- quartz (silicon dioxide) (space group P3$_{2}$21), silicon monovacancy (VSi), net spin 0 μB at charge 0 and 1 μB at charge -1, in a metastable form at charge -1: r2SCAN (remark: a lower electronic state was found; one charge is never the lowest (negative U); one vibration describes it poorly; from an extrapolated curve; such values missed their lab check) Huang Rhys factor (charge -1, from the geometry of charge 0) 200